Calculations on the (001) surface of Hf3GeO8 [I-42m] (against: GaAs) with band alignment in G0W0 (on r2SCAN's bands) yield a G0W0 conduction band offset relative to GaAs of 1.90 eV, a G₀W₀ VBO for holes coming from GaAs of 3.54 eV and a G0W0 barrier min(Φe, Φh) for injection from GaAs of 1.90 eV.